First-principles data

Task: estimate the HISS result for an O vacancy near the interface of monoclinic HfO2(001) on amorphous SiO2 (2.5 Å into the monoclinic HfO2 from interface 1, at a site bonded to 4 Hf) (remark: one site in one model; a metastable level in HSE06; the same calculation in HSE06 missed its lab check).
Answer: height of the +2/+1 charge-state transition level above the valence band maximum of monoclinic HfO2 4.18 eV and height of the +1/0 charge-state transition level above the valence band maximum of monoclinic HfO2 4.08 eV